First-principles data

Q: What does DFT-r2SCAN give for the tetragonal AuIn4Rh(101) surface (space group P4/mmm, No. 123) (14.8 Å slab)?
A: The work function is 4.16 eV.

Q: What does DFT (LDA) give for the monoclinic NiRh4Zn(010) surface (space group C2/m, No. 12) (15.7 Å slab)?
A: The work function is 4.50 eV.

Task: estimate the DFT-PBEsol result for the tetragonal BaGe2In4(001) surface (space group P4_2/mnm, No. 136) (6.7 Å slab).
Answer: work function 3.89 eV

Task: estimate the mBEEF result for the monoclinic ordered Hf0.5Ti0.5Ni(100) surface (space group P2_1/m, No. 11) (14.2 Å slab).
Answer: work function 4.01 eV

Q: What does DFT (LDA) give for the tetragonal Cu3Ni(110) surface (space group P4/mmm, No. 123) (5.3 Å slab)?
A: The work function is 5.11 eV.

Q: What does DFT-PBEsol give for the orthorhombic RhTa(100) surface (space group Pmma, No. 51) (20.4 Å slab)?
A: The work function is 4.52 eV.

Q: What does BEEF-vdW give for the cubic YZn2Zr(110) surface (space group Fm-3m, No. 225) (9.6 Å slab)?
A: The work function is 3.82 eV.

Q: What does r²SCAN+SOC give for the tetragonal Au2Ga2Y(100) surface (space group P4/nmm, No. 129) (8.5 Å slab) (remark: doubtful: the cells may differ in a second way, such as a distortion that only some of them made, so their differences needn't come from the stated change)?
A: The work function is 4.08 eV.

Q: What does DFT-HSE06 give for the tetragonal Ga2LaPdPt(100) surface (space group P4/nmm, No. 129) (4.3 Å slab)?
A: The work function is 3.09 eV.

Q: What does MVS give for the hexagonal Ta2Zr(10-10) surface (space group P6_3/mmc, No. 194) (14.4 Å slab)?
A: The work function is 3.95 eV.

Task: estimate the DFT-HSE06 result for the trigonal C4MoNb2W(11-20) surface (space group P3m1, No. 156) (5.9 Å slab).
Answer: work function 3.99 eV

Q: What does SOGGA give for the (110) surface of IrRh3 (space group Pmmm) (4.4 Å film)?
A: The work function is 5.32 eV.